lithium tantalate (LiTaO<sub>3</sub>) (space group R3c, No. 161), LiNbO3-type structure, in tension along [2-1-10], other stresses relaxed by RPBE => σ<sub>true</sub> at 1% tensile strain 1.73 GPa, σ<sub>true</sub> at 2.5% tensile strain 4.16 GPa, σ<sub>true</sub> at 5% tensile strain 7.13 GPa, σ<sub>true</sub> at 5.6% tensile strain 7.43 GPa, σ<sub>true</sub> at 6.2% tensile strain 7.53 GPa, σ<sub>true</sub> at 6.8% tensile strain 7.56 GPa
ruthenium (Ru) (space group P6<sub>3</sub>/mmc, No. 194), in uniaxial strain normal to (10-10), lateral lattice held by RPBE => σ<sub>true</sub> at 1.2% tensile strain 6.12 GPa, σ<sub>true</sub> at 3% tensile strain 14.2 GPa, σ<sub>true</sub> at 6% tensile strain 25.1 GPa, σ<sub>true</sub> at 9% tensile strain 33.0 GPa, σ<sub>true</sub> at 12% tensile strain 38.5 GPa
tungsten (W) (space group Im-3m, No. 229), under a constant hydrostatic tension of 2 GPa, in tension along [111], other stresses relaxed, stress and strain counted from the hydrostatic state by RPBE => σ<sub>true</sub> at 15% tensile strain 29.8 GPa, σ<sub>true</sub> at 17.5% tensile strain 32.6 GPa, σ<sub>true</sub> at 20% tensile strain 34.8 GPa, σ<sub>true</sub> at 22.5% tensile strain 36.4 GPa, σ<sub>true</sub> at 25% tensile strain 37.0 GPa, σ<sub>true</sub> at 27.5% tensile strain 36.0 GPa
silicon nitride (Si<sub>3</sub>N<sub>4</sub>) (space group P6<sub>3</sub>/m, No. 176), β-Si3N4-type structure, in uniaxial strain normal to (11-20), lateral lattice held by GGA-PBEsol => σ<sub>true</sub> at 1.2% tensile strain 4.86 GPa, σ<sub>true</sub> at 3% tensile strain 11.9 GPa, σ<sub>true</sub> at 6% tensile strain 23.0 GPa, σ<sub>true</sub> at 9% tensile strain 32.9 GPa, σ<sub>true</sub> at 12% tensile strain 41.4 GPa, σ<sub>true</sub> at 15% tensile strain 48.3 GPa
cobalt disilicide (CoSi<sub>2</sub>) (space group Fm-3m, No. 225), fluorite-type structure, under a constant hydrostatic pressure of 8 GPa, in tension along [100], other stresses relaxed, stress and strain counted from the hydrostatic state by RPBE (remark: past the first instability in r2SCAN) => σ<sub>true</sub> at 45% tensile strain 40.1 GPa, σ<sub>true</sub> at 47.5% tensile strain 41.0 GPa, σ<sub>true</sub> at 50% tensile strain 41.8 GPa, σ<sub>true</sub> at 52.5% tensile strain 42.3 GPa, σ<sub>true</sub> at 55% tensile strain 42.7 GPa, σ<sub>true</sub> at 57.5% tensile strain 43.0 GPa
alumina (Al<sub>2</sub>O<sub>3</sub>) (space group R-3c, No. 167), corundum-type structure, in uniaxial strain normal to (11-20), lateral lattice held by GGA-PBEsol (remark: past the first instability in r2SCAN) => σ<sub>true</sub> at 15% tensile strain 40.1 GPa, σ<sub>true</sub> at 15.8% tensile strain 39.8 GPa, σ<sub>true</sub> at 16.5% tensile strain 39.4 GPa, σ<sub>true</sub> at 16.9% tensile strain 39.0 GPa, σ<sub>true</sub> at 17.2% tensile strain 38.0 GPa, σ<sub>true</sub> at 18% tensile strain 36.0 GPa
gallium arsenide (GaAs) (space group F-43m, No. 216), periodically ordered alloy containing 1 Ge_Ga per 8 Ga lattice sites, neutral Ga7GeAs8 cell of symmetry F-43m, in tension along [111], other stresses relaxed by r²SCAN => σ<sub>true</sub> at 1% tensile strain 0.84 GPa, σ<sub>true</sub> at 2.5% tensile strain 2.28 GPa, σ<sub>true</sub> at 5% tensile strain 4.81 GPa, σ<sub>true</sub> at 7.5% tensile strain 7.11 GPa, σ<sub>true</sub> at 10% tensile strain 9.10 GPa, σ<sub>true</sub> at 12.5% tensile strain 10.6 GPa
silica (SiO<sub>2</sub>) (space group P3<sub>1</sub>21, No. 152), α-quartz structure, in uniaxial strain normal to (0001), lateral lattice held by r²SCAN (remark: past the peak, where the crystal may have given way) => σ<sub>true</sub> at 43.5% tensile strain 60.0 GPa